DFT results

TaCo2B4 (tantalum cobalt boride) (space group Immm), species: H2O; r²SCAN; −ΔE_rxn for H2O uptake 1.52 eV per molecule; relative mass taken up as H2O in the first step 7.9 %
NiGeTeO6 (space group P42nm), species: H2O; r2SCAN+U+rVV10; −ΔE_rxn for H2O uptake 0.71 eV per molecule; relative mass taken up as H2O in the first step 0.00 %